Calculated properties

crystal; symmetry; case; method; remark; result
monoclinic CsCuBi2S4; #11; Se-for-S substitution (next to 4 Bi), site fraction 1/16; r2SCAN; doubtful: the cells may differ in a second way, such as a distortion that only some of them made, so their differences needn't come from the stated change; substitution energy 0.0 eV
FePt3Ga; C2/c; (001) surface, 6.6 Å film; PBEsol; -; work function 5.1 eV
VNi3; -; (10-10) film, about 8 Å thick; HSE06; -; theoretical band gap 0.0 eV
cubic LaMnAl3; #221; -; MN12-L; -; density of states within about 0.4 eV of the Fermi level 0.309 states/eV per atom
tetragonal NbPd12Sn3; #123; As-for-Sn substitution (site 2 of 2), site fraction 1/6; PET-OMat-S (machine-learned potential); -; substitution energy 1.3 eV
(11-20) rhombohedral FePt2Ni2 surface; #160; film thickness 6.6 Å; PBEsol; -; "density of states within about 0.2 eV of the Fermi level 1.330 states/eV per atom; spin polarisation near the Fermi level -54.42 %; largest spin moment on one atom 3.050 μB"
face-centered cubic iridium; -; substitutional Ge atom, site fraction 1/27; HSE06; -; substitution energy 0.5 eV
trigonal WTiSi3C5; #156; neutral C vacancy (next to 1 Si and 3 Ti), 40-atom supercell, elemental reference states; r2SCAN+SOC; doubtful: it includes the strain energy of another functional's geometry; defect formation energy 1.8 eV
monoclinic ordered Mg0.75Zn0.25O; #15; Li-for-Mg substitution (site 2 of 2), site fraction 1/12; PET-OMat-S (machine-learned potential); -; substitution energy 2.4 eV
tetragonal Ta3W2Ru; #123; -; r2SCAN; -; "lattice constant a 3.199 Å; lattice constant c 9.650 Å; density 17.01 g/cm³; mean distance to the nearest neighbour 2.771 Å; shortest distance between two atoms 2.766 Å"
tetragonal Co4Pt5Zn; #123; -; r2SCAN-L; -; "density of states within about 0.4 eV of the Fermi level 0.898 states/eV per atom; spin polarisation near the Fermi level -60.50 %; largest spin moment on one atom 1.996 μB"
tetragonal SrZnBi2; #139; neutral Sr vacancy, cell size N_atoms = 32; HSE06; -; density of states within about 0.4 eV of the Fermi level 0.233 states/eV per atom
(010) orthorhombic Cr4Ni surface; #69; film thickness 3.9 Å; PBEsol; -; density of states within about 0.2 eV of the Fermi level 1.093 states/eV per atom
Ba2AuP; Fm-3m; (110) surface, 8.3 Å film; LDA; -; ionization potential 3.3 eV
LiBi3O4At2; Amm2; (110) surface, 5.9 Å film; PBEsol; doubtful: the cell isn't fully relaxed; electron affinity 3.3 eV
tetragonal Sr2TaNb4O9; #123; Se-for-O substitution (next to 2 Ta), site fraction 1/18; BEEF-vdW; -; density of states within about 0.4 eV of the Fermi level 0.242 states/eV per atom